Simulation summary

HgCd2Mg3Se6 (P3m1, trigonal) / PBEsol / Debye temperature Θ_D from the average sound velocity 190.4 K
Cu4Cs4Te3Se (Cm, monoclinic), under uniaxial strain of -4.5% in the [100] direction / evGW@r2SCAN / calculated minimum direct energy gap 2.424 eV
TaK3O8 (I-42m, tetragonal) / PBEsol / calculated minimum direct energy gap 3.322 eV
Ra2AsI (R-3m) / HSE06 / calculated minimum direct energy gap 1.960 eV
AuInS2 (R-3m), -1% uniaxial strain along [0001] / r²SCAN / avg. transverse strain ε_T 0.481 %
Pt5PdGe3 (Amm2, orthorhombic) / PBEsol / atomic volume 15.2 A^3/atom
RuTi2 (P4/mmm, tetragonal) / OFR2 / atomic volume 15.1 A^3/atom
ZnIr2Si (P4/mmm, tetragonal) / r²SCAN / atomic volume 13.3 A^3/atom